Simulation summary

Within DFT-HSE06, Cu2NiV2O8 (space group #14) is found to have a computed min. direct gap of 3.34 eV.
BaWO3F2 (space group #4) (gap: HSE06, wavelength: 355, thickness: 500) was studied in DFT-r2SCAN, where its computed Kane energy EP of the lowest direct interband transition equals 0.29 eV.
a (100)-oriented SeO2 surface (space group #4) was studied in r2SCAN+rVV10, where its surface energy equals 0.25 J m⁻².
CoSbTe (space group #31) was studied in DFT-r2SCAN, where its average volume per atom equals 20.9 Å³ per atom.